Simulation summary

W4Se5Te3 (P3m1), +2% biaxial strain in the (0001) plane, other dimensions held / DFT-LDA / strain energy Es: 10.94 meV atom⁻¹ / average of the two in-plane principal stresses (tension taken as positive): 3.992 GPa
TiPt2S3Se3 (P3m1), +1.6% biaxial strain in the (0001) plane, other dimensions held / r2SCAN+D3(BJ) / strain energy Es: 6.191 meV atom⁻¹ / average of the two in-plane principal stresses (tension taken as positive): 3.087 GPa
triclinic ordered Ag₂Si₀.₅Ge₀.₅S₃ (P1, triclinic), uniaxial [100] strain of -1% / r2SCAN meta-GGA / strain energy Es: 0.356 meV atom⁻¹ / σ_uniaxial (tensile > 0): -0.486 GPa
C4H5NO4S (P-1), +4.5% biaxial strain in the (001) plane / r2SCAN+D3(BJ) / strain energy Es: 2.252 meV atom⁻¹ / average of the two in-plane principal stresses (tension taken as positive): 0.719 GPa
rhombohedral CuCsF₆ (R3̄, rhombohedral), +1.5% equibiaxial strain in (101̄0), other strain components zero / DFT (PBEsol) / strain energy Es: -0.309 meV atom⁻¹ / average of the two in-plane principal stresses (tension taken as positive): 0.460 GPa
tetragonal ordered Y₃Ru₂Zn₀.₅Cd₀.₅ (P4/mmm, tetragonal), uniaxial [001] strain of -2.25% / r2SCAN meta-GGA (remark: doubtful) / strain energy Es: 2.605 meV atom⁻¹
hexagonal ZnCaSi (P6₃/mmc, hexagonal), biaxial ε∥ = -1.5%, (0001) plane / PET-OMAD-S (machine-learned potential) / strain energy Es: 4.299 meV atom⁻¹ / average of the two in-plane principal stresses (tension taken as positive): -2.207 GPa
MnP-type PdGe (Pnma), -3.6% biaxial strain in the (001) plane, other dimensions held / SevenNet-0 (machine-learned potential) / strain energy Es: 33.25 meV atom⁻¹ / average of the two in-plane principal stresses (tension taken as positive): -9.996 GPa
tetragonal Ir₂NpSi₂ (P4/nmm, tetragonal), uniaxial [001] strain of +2.25% / PET-OMat-S (machine-learned potential) (remark: not the ground state) / strain energy Es: 4.656 meV atom⁻¹ / σ_uniaxial (tensile > 0): 3.815 GPa
orthorhombic Ni₃CuAg₆Ru₆ (Fmm2, orthorhombic), sheared by +2.25% between the [001] and [100] axes / PET-OMat-S (machine-learned potential) / strain energy Es: 0.955 meV atom⁻¹ / shear stress component: 0.920 GPa
orthorhombic ordered Hf₀.₅Zr₀.₅Se₅ (Amm2, orthorhombic), -3.6% equibiaxial strain in (001), other strain components zero / optPBE-vdW / strain energy Es: 28.04 meV atom⁻¹ / average of the two in-plane principal stresses (tension taken as positive): -4.848 GPa
orthorhombic VNb₁₅ (Cmmm, orthorhombic), sheared by +2.25% between the [001] and [100] axes / PET-OMat-S (machine-learned potential) / strain energy Es: 0.035 meV atom⁻¹ / shear stress component: 0.037 GPa